Simulation summary

PBE+D3 predicts that BiAlPAs in P3m1 (remark: doubtful: it includes the strain energy of another functional's geometry) has an E_f of -0.10 eV per atom.
DFT-r2SCAN gives HfNbN2 in C2/m an E_f of -1.66 eV per atom.
DFT-r2SCAN gives SiGa in F-43m an E_f of 0.32 eV per atom.
PBE+D3(BJ) predicts that stannic chloride (SnCl4) in C2/c has an E_f of -1.04 eV per atom.
DFT-PBE gives NbMoS2Se2 in P3m1 (remark: doubtful: it includes the strain energy of another functional's geometry) an E_f of -0.84 eV per atom.
DFT-PBE gives In2GaAlSe6 in R3 (remark: doubtful: it includes the strain energy of another functional's geometry) an E_f of -0.56 eV per atom.
DFT-PBEsol gives Pb2ZrTiO6 in P4mm an E_f of -2.49 eV per atom.
r2SCAN+D4 gives La4B2N5 in C2/m (remark: doubtful: it includes the strain energy of another functional's geometry) an E_f of -1.64 eV per atom.
DFT-PBE predicts that Lu3ZrSe4 in Pm-3m has an E_f of -1.38 eV per atom.
DFT-PBEsol predicts that SiSn in Fm-3m has an E_f of 0.27 eV per atom.
DFT-PBE gives Tl3AsO3 in R3m an E_f of -0.79 eV per atom.
PET-OMat-S (machine-learned potential) predicts that RhAl3 in Pm-3m has an E_f of -0.50 eV per atom.
DFT-r2SCAN gives In4PAs2Sb in Pmm2 (remark: doubtful: it includes the strain energy of another functional's geometry) an E_f of -0.33 eV per atom.
DFT (LDA) gives CdMnTe2 in R3m (remark: not the ground state) an E_f of 0.06 eV per atom.
PBE+U predicts that Tb2Zn2MnO7 in P-42_1m has an E_f of -2.56 eV per atom.
DFT-PBE predicts that Au3Cu3Sn2 in P-6m2 has an E_f of 0.03 eV per atom.
r2SCAN+SOC gives tungsten mononitride (WN) in Fm-3m an E_f of 0.33 eV per atom. Experimentally, WN (phase not stated) has a formation enthalpy of -24 kJ/mol, or -0.124 eV/atom.
PET-OMAD-S (machine-learned potential) gives InAl2SbAs2 in Imm2 an E_f of -0.25 eV per atom.
DFT-r2SCAN gives Lu3ScS4 in Pm-3m an E_f of -2.11 eV per atom.
vdW-DF2 predicts that WMoSe4 in P-3m1 has an E_f of -0.51 eV per atom.
DFT-PBE predicts that Zr2Nb2WC5 in R-3m has an E_f of -0.58 eV per atom.
DFT-PBE gives CoCuSn in P6_3/mmc an E_f of 0.17 eV per atom.
PBE+D3(BJ) predicts that BiNbSe4 in P-6m2 has an E_f of -0.35 eV per atom.
DFT-PBE gives SiZr2TiO8 in C2/m (remark: doubtful: it includes the strain energy of another functional's geometry) an E_f of -2.96 eV per atom.
DFT-r2SCAN gives TlBiOSe in C2/m (remark: doubtful: it includes the strain energy of another functional's geometry) an E_f of -0.65 eV per atom.
DFT-r2SCAN predicts that TaNb5N6 in P-6m2 (remark: doubtful: it includes the strain energy of another functional's geometry) has an E_f of -1.31 eV per atom.
DFT-PBEsol gives MgHgS2 in P4/mmm an E_f of -0.73 eV per atom.
DFT-r2SCAN gives Sc5RuN6 in P-3m1 (remark: doubtful: it includes the strain energy of another functional's geometry) an E_f of -1.78 eV per atom.
DFT (LDA) predicts that CaMgCo2Al8 in Cmmm has an E_f of -0.31 eV per atom.
DFT-PBE gives In2ScAlO6 in P4/mmm an E_f of -1.78 eV per atom.
DFT-PBEsol predicts that barium titanium sulfide (BaTiS3) in R3m has an E_f of -1.69 eV per atom.
DFT-PBE predicts that WMoN2 in P3m1 (remark: doubtful: it includes the strain energy of another functional's geometry) has an E_f of -0.32 eV per atom.